formula  space group  case  method  remark  result
the reaction CH2C(CH)N* → CHC(CH)N* + H* on Co/Si-terminated CoSi2(110)  -  -  rev-vdW-DF2  -  C-H bond length in the transition state (breaking bond) 1.82 Å; modulus of the imaginary harmonic frequency of the transition structure on a rigid slab 630 cm-1; net atomic Bader charges summed over the adsorbate in the transition state -2.73 e; zero-point vibrational energy correction to the forward reaction barrier -0.14 eV
amorphous Ga-Zn mixed oxide with a molar Ga-to-Zn ratio of 1:2  -  O atom (bonded to 1 Ga and 2 Zn; 3.70 Å from the defect) at an O vacancy (charge +2; the missing O was bonded to 1 Ga and 3 Zn; nearest metals Ga at 2.1 Å, Zn at 2.4 Å, Zn at 2.4 Å, Zn at 2.6 Å and Zn at 3.3 Å)  DFT (r2SCAN)  not checked against measurements; a learned potential made the glass; includes a lasting rearrangement of the glass; without the cell's charged background, about 0.2 eV higher per unit of positive charge; with the core hole its sign may differ  O 1s XPS binding energy shift (initial-state approximation) referenced to the mean of all O sites in the defect-free film 0.24 eV; O 1s binding energy shift in the initial-state approximation, relative to the same atom without the defect -0.13 eV
amorphous oxide with a metal composition of In:Ga:Zn = 2:3:1  -  Ga atom (bonded to 4 O; 3.90 Å from the defect) (the lower in shift of 2 such) at an O vacancy (charge 0; the missing O was bonded to 1 In and 2 Ga; nearest metals Ga at 1.7 Å, Ga at 1.8 Å, In at 2.6 Å, In at 3.2 Å and Zn at 3.5 Å)  DFT (r2SCAN)  not checked against measurements; a learned potential made the glass; with the core hole its sign may differ  Ga 1s XPS binding energy shift (initial-state approximation) referenced to the mean of all Ga sites in the defect-free film -0.18 eV; Ga 1s binding energy shift in the initial-state approximation, relative to the same atom without the defect 0.00 eV
amorphous In-Ga-Zn oxide (In:Ga:Zn = 1:3:6)  -  Ga atom (bonded to 4 O; 3.49 Å from the defect) at interstitial H (charge +1; as a hydroxyl; nearest metals Zn at 2.3 Å, Zn at 2.4 Å, Zn at 2.5 Å, Ga at 2.8 Å and Zn at 2.8 Å)  LAK on r2SCAN geometries  such values missed their lab check; a learned potential made the glass  ⁷¹Ga quadrupole coupling C_Q (eQV_zz/h) 10.5 MHz
amorphous In-Zn mixed oxide with a molar In-to-Zn ratio of 2:1  -  O atom (of a hydroxyl; neighbours Zn at 1.98 Å (which has 4 O), In at 2.21 Å (3 O); H at 0.980 Å; 0.98 Å from the defect) at interstitial H (charge -1; as a hydroxyl; nearest metals Zn at 2.4 Å, In at 2.5 Å, Zn at 2.6 Å, In at 2.8 Å and In at 3.1 Å)  LAK ΔSCF on r2SCAN geometries  a learned potential made the glass; metals trap two of the electrons, and in HSE06 such forms are almost never as stable as charge +1; includes a lasting rearrangement of the glass; without the cell's charged background, about 0.2 eV higher per unit of positive charge  ΔE_B(O 1s) with respect to the pristine-film O average 1.13 eV
Al(C₂H₅)₃* → Al(C₂H₅)₂* + C₂H₅* over IrAl(110) terminated by Al and Ir, PF₃ precoverage 2.9 nm⁻²  -  simulation cell of 1.02 nm² in the surface plane  harmonic transition-state theory on RPBE//rev-vdW-DF2  a bond is so stretched that an adsorbate may be little more than its pieces; an adsorbed state may be short-lived; it may split as it lands; the barrier may be far too high, as the path may not begin at the reactant's lowest pose; the saddle has no imaginary mode on a rigid slab; may be too fast, as any rise to the separated fragments isn't counted; the reactant is unbound in this method, so this means little  log10 of the rate constant of the forward reaction in s⁻¹ at 200 °C 7.8; log10 of the rate constant of the forward reaction in s⁻¹ at 300 °C 8.7; log10 of the rate constant of the forward reaction in s⁻¹ at 400 °C 9.2
defect complex V_O + 2 H near the heterointerface of an amorphous La₂O₃ film on amorphous SiO₂  -  0.5 Å from interface 1 on the amorphous La₂O₃ side  hybrid DFT (HSE06)  one site in one model; the passivant doesn't stay bonded at the defect  total spin magnetic moment (q = +4) 0.00 Bohr magnetons
rutile GeO₂  -  tungsten on the germanium site, charge state +2, free-carrier scattering neglected, defect concentration 1 × 10²⁰ cm⁻³, directionally averaged  PBEsol (partly with r2SCAN force constants) + T-matrix and Boltzmann transport  the same calculation in r2SCAN missed its lab check on dopants that give free carriers; the defect's scattering is probably a little low; rough, as a distortion around the defect is nearly unstable  κ_L at 200 K 45.8 W/m-K; κ_L at 400 K 24.0 W/m-K; κ_L at 600 K 16.4 W/m-K
alpha-Al₂O₃  #167  complex formed by gallium on the aluminum site and chlorine on the oxygen site, charge 0, spin 1/2, about C1 symmetry, nucleus: Al with 5 O at 1.78 to 2.00 Å and 1 Cl at 2.13 Å, 4.18 Å from the atom with the most spin  PBEsol on HSE06 geometries  this charge is never the stable one  ²⁷Al C_Q -4.59 MHz; N↑ − N↓ in the atom's Voronoi cell 0.005 electrons
pristine (010) facet of Pnma NiSi (smallest lattice constant b)  -  Cl atom (bonded to W) of intact adsorbed WCl5, at a coverage of 0.89/nm²  r2SCAN ΔSCF on r2SCAN+rVV10 geometries  its lab check passed, but had no case like this; the thin slab distorts; the surface is metastable, as it has a lower form; at best metastable, as a reacted form is lower; a charge-transfer final state, so the main line may lie higher  Cl 2p3/2 core-level binding energy relative to E_F (calibrated against one experimental peak) 197.81 eV
first transition state in the aqueous cleavage of the Si-C bond of Si(OH)2F-CH3 (a cluster model of a low-k organosilicate) by water (helped by ethylenediamine)  -  3 further explicit waters, etchant at 1 mol/L, associative path; at this point: Si-O forms and 2 H transfers  B3LYP-D4/C-PCM  -  Si-C bond distance (bond to the leaving group) 1.857 Å; magnitude of the imaginary frequency ν‡ 146 cm-1; internuclear distance of the nascent Si–O bond 2.292 Å; attack angle relative to the bond to the leaving group 83 degrees
amorphous oxide with a metal composition of In:Ga:Zn = 10:1:1  -  O atom (bonded to 3 In; 2.93 Å from the defect) at an O vacancy holding one H (charge -1; as H on metal; the missing O was bonded to 2 In and 1 Ga; nearest metals In at 1.6 Å, In at 2.1 Å, Ga at 2.4 Å, Zn at 3.6 Å and In at 3.9 Å)  HSE06 on r2SCAN geometries  such values missed their lab check; a learned potential made the glass; it may ionize in a larger cell; metals trap two of the electrons, and in HSE06 such forms are almost never as stable as charge +1  ¹⁷O quadrupole coupling C_Q (eQV_zz/h) 6.05 MHz
w-AlN  -  osmium on the aluminum site, total magnetization (μB): 0 for q = +1, 1 for q = 0  HISS  such values missed their lab check  vertical transition energy for radiative electron capture, initial charge state +1 2.20 eV; vertical optical ionization energy, electron to the conduction band, initial charge state 0 3.89 eV; photon energy of vertical emission on hole capture at charge 0, if radiative 2.73 eV; vertical photoionization energy for hole emission from charge state +1 4.42 eV
Al replacing In near the interface of an amorphous Al₂O₃ layer on amorphous In₃GaZn₂O₈  -  at a depth of 0.7 Å in amorphous In₃GaZn₂O₈ from interface 1, 5-fold coordinated by O  HISS  one site in one model; shallow levels aren't counted  q for E_VBM ≤ E_F ≤ E_CBM in a-In₃GaZn₂O₈ 0.00 e
clean Rh(111) single-crystal surface  -  ordered monolayer of the amine C10H6F17N (R-NH2 → RNH2*, R = 1H,1H,2H,2H-perfluorodecyl), 1-molecule cell, 2.3 molecules/nm²  optB88-vdW on rev-vdW-DF2 geometries  this kind of calculation missed its lab check; such changes were mostly too negative; noisy by about 0.05 eV  ΔΦ -1.23 eV
N dangling bond (backed by two Si) near the interface of Si3N4 on GaN(1-100)  -  3.1 Å into the amorphous Si3N4 from interface 1, total charge 0, reaction: N• + H2 → N-H + H  LC-ωPBE  one path at one site in one model; not checked against measurements  activation barrier in the forward direction 0.28 eV; reverse activation energy 0.95 eV; ΔE_rxn -0.68 eV
amorphous Ga2O3  -  Ga atom (bonded to 4 O; to 5 O without the defect; 2.51 Å from the defect) at an O vacancy (charge 0; the missing O was bonded to 3 Ga; nearest metals Ga at 1.4 Å, Ga at 1.7 Å, Ga at 2.5 Å, Ga at 3.3 Å and Ga at 3.4 Å)  DFT (r2SCAN)  not checked against measurements; a learned potential made the glass; with the core hole its sign may differ  Ga 1s XPS binding energy shift (initial-state approximation) referenced to the mean of all Ga sites in the defect-free film 0.49 eV; Ga 1s binding energy shift in the initial-state approximation, relative to the same atom without the defect 0.07 eV
aqueous oxidation of the Si-P bond of SiH2(OH)-PH2 (a cluster model of phosphorus-doped silicon) by H2O2 with HCl  -  3 further explicit waters, etchant at 1 mol/L, its parts already together, a second alternative to the lowest path found, multistep oxidation  DLPNO-CCSD(T)/CBS//B3LYP-D4 plus ωB97M-V/SMD solvation  this method missed its lab check  Δ‡G at 25 °C (greatest increase from the reactants or any preceding local minimum) 88.0 kJ mol⁻¹
Si replacing Ni at the coincidence-site interface joining the (110) face of NiAl to the N-terminated (0001̄) face of wurtzite AlN  -  solute replacing Ni, d = 1.8 Å from the interface plane, solute density 1/0.93 nm⁻², coincidence cell 8:11, twist 12.4°, ε(AlN) = 3.7%, -2.7%  DFT (r2SCAN)  not checked against measurements; an idealized interface, with no sites tried inside the AlN; the solute relaxes over 1 Å off that site  segregation energy from substitutional solution in the NiAl bulk (negative when the solute is bound) -1.88 eV
reaction Ti(N(CH3)2)2Cl2* → Ti(N(CH3)2)2Cl* + Cl* on Al-terminated Al3Ti(110) precovered with 8.6 C per nm²  -  simulation cell of 1.4 nm² in the surface plane  RPBE//rev-vdW-DF2  this method puts whole depositions too far uphill; the surface itself rearranges; the layer rearranges into a lower form than its reference; it may split as it lands; the layer rearranges into a higher form than its reference, and a lower one may exist; an adsorbed state may be short-lived; the layer has a lower arrangement that the search missed; may include a further rebuilding of the surface  ΔE of reaction with adsorbates at infinite separation -0.91 eV
(001)-oriented anatase TiO₂/SnO₂ superlattice  -  5/1 cation-plane stacking, zero stress, I4̄m2, ideal anatase axes a ≤ b  DFT (LDA)  the same calculation in r2SCAN+rVV10 missed its lab check  soft-mode frequency (E ∥ a) 237 cm-1; frequency of the b-polarised soft phonon 237 cm-1; polar soft-mode frequency ω_SM along c 359 cm-1; soft-mode share of the a-axis lattice permittivity 0.60; soft-mode fraction of the ionic dielectric tensor component ε_ion,bb 0.60; relative weight of the soft mode in the phonon part of the permittivity (E ∥ c) 0.30
amorphous In-Ga mixed oxide with a molar In-to-Ga ratio of 1:1  -  O atom (bonded to 2 In and 1 Ga; 3.05 Å from the defect) at an O vacancy (charge 0; the missing O was bonded to 1 In and 2 Ga; nearest metals Ga at 1.5 Å, In at 1.6 Å, Ga at 2.6 Å, Ga at 3.3 Å and In at 3.4 Å)  LAK on r2SCAN geometries  such values missed their lab check; a learned potential made the glass  ¹⁷O quadrupole coupling C_Q (eQV_zz/h) 4.62 MHz
4H-SiC  -  complex formed by gallium on the silicon site and a carbon antisite on the silicon site, 4H polytype, charge -1, Cs symmetry, local vibrational mode: the 3rd highest of 4, in a phonon gap  HSE06 at r2SCAN's lattice  its lab check passed, but had no case like this  harmonic vibrational wavenumber 711 cm-1
OH-modified Si(111) with one Si–OH bond at every surface Si atom  -  band of the antisymmetric Mo-O stretch of O bonded to Mo (mixed with the bend of OH bonded to Si; one mode per cell) at the reacting site after the step O-H* + MoO2Cl2 → O-MoO2Cl* + HCl, lateral cell size 1.2 nm²  rev-vdW-DF2  an idealized termination; the product may have lower forms  ⟨d⟩ of the stretching bonds 1.717 Å
amorphous Ga-Zn oxide (Ga:Zn = 1:1)  -  O vacancy holding one H (charge -1; with two electrons trapped on metals)  DFT (r2SCAN)  not checked against measurements; a learned potential made the glass; without the cell's charged background, about 0.2 eV higher per unit of positive charge; with the core hole its sign may differ; some sites may ionize in a larger cell; some sites aren't minima in HSE06; some sites include a lasting rearrangement of the glass  mean of 27 per-site averages of the initial-state O 1s XPS binding energy shift for oxygen within 4 Å of the defect, with respect to the same atoms in its absence -0.11 eV; O 1s core-level shift ΔE_B in the initial-state approximation, averaged over all O within 4 Å of the defect and referenced to those atoms without the defect (lowest value among 27 sites) -0.25 eV; O 1s core-level shift ΔE_B in the initial-state approximation, averaged over all O within 4 Å of the defect and referenced to those atoms without the defect (highest value among 27 sites) 0.17 eV
a-TiO₂  -  reaction Ti-O + H2S → Ti-SH + H-O of one molecule with one Ti-O bond, at one 2.08 Å bond picked for a low transition state and for a low product, with the attacked Ti bonded to 5 O, and the leaving O to 2 Ti at an angle of 143° to the bond, with the molecule beside it, before it reacts  r2SCAN+rVV10  a learned potential made the glass; other bonds change too  Ti–O distance (attacked atom to leaving atom) 2.10 Å; separation between the Ti under attack and the incoming molecule's S 3.38 Å; separation between the incoming molecule's S and the transferred H 1.35 Å; O(leaving)–H(transferred) distance 2.82 Å
SiI₂N(CH₃)₂(ads) → SiIN(CH₃)₂(ads) + I(ads) on clean Si-terminated ZrSi₂(021), axes c < a < b  -  -  optB88-vdW//rev-vdW-DF2  the same calculation in rev-vdW-DF2 missed its lab check; no saddle was found on the path; the top lies below the separated reactants or products  E_a along the proposed path (from the adsorbed reactant) -0.16 eV
amorphous Si₃N₄ terminated with 4.3 F and 4.3 NH per nm²  -  C atom (bonded to 2 C and N) of intact adsorbed aniline, at a coverage of 0.86/nm²  r2SCAN ΔSCF on r2SCAN+rVV10 geometries  its lab check passed, but had no case like this; one small patch, and a learned potential made the glass; the surface is metastable, as it has a lower form  BE(C 1s) relative to E_vac of the surface prior to adsorption (single-line experimental calibration) 291.25 eV
SiHCl₃(ads) → SiHCl₂(ads) + Cl(ads) on TaSi₂(101̄2) (Si termination, Br precoverage 7.9 nm⁻²)  -  simulation cell of 1.53 nm² in the surface plane  harmonic transition-state theory on RPBE//rev-vdW-DF2  the surface itself rearranges; the layer has a lower arrangement that the search missed; the layer rearranges into a higher form than its reference, and a lower one may exist; may include a further rebuilding of the surface; only an estimate, as no saddle converged; the reactant is unbound in this method, so this means little  log10 of the rate constant of the forward reaction in s⁻¹ at 200 °C -26.4; log10 of the rate constant of the forward reaction in s⁻¹ at 300 °C -19.8; log10 of the rate constant of the forward reaction in s⁻¹ at 400 °C -15.1
reaction Ni(dmap)2* → Ni(CH3N(CH3)CH2C(CH3)O)(dmap)* + H* on Al/Ni-terminated NiAl(110) precovered with 21.9 Ni per nm²  -  1.64 nm² cell, dmap: 1-dimethylamino-2-propoxide  RPBE//rev-vdW-DF2  may include the slab's own magnetism  transition-state energy relative to the adsorbed reactant 0.89 eV; transition-state energy relative to the gas-phase reactant 0.38 eV
wurtzite GaN  P63mc  As on N's site next to Fe on Ga's site, charge +2, spin 5/2, about Cs symmetry, nucleus: Ga with 4 N at 1.93 to 1.96 Å, 3.27 Å from the atom with the most spin, mean of 4 alike  r2SCAN on HSE06 geometries  a state with opposed spins is lower; not HSE06's ground state; not a gapped ground state in this method; the isotropic part lacks core polarization; in a test radical the isotropic part was over 25% off the all-electron value  isotropic hf interaction constant a of ⁶⁹Ga 9.84 MHz; axial hyperfine coupling constant b of ⁶⁹Ga (with A∥ = a + 2b) 1.34 MHz
bare GaAs(110)  -  reaction PH3(g) → PH2* + H* (dissociative adsorption; PH2 goes to the In atom and H to the As atom) at two bonded surface atoms (bare In and bare As), 1.35 nm² slab cell  transition-state theory on ωB97M-V//r2SCAN+rVV10  r2SCAN+rVV10 missed its lab check on barriers; the adsorbed state is at another site  lg(k/s⁻¹), adsorbed state → TS, at 400 °C -0.2; lg(k/s⁻¹), adsorbed state → TS, at 550 °C 2.1; lg(k/s⁻¹), adsorbed state → TS, at 700 °C 3.8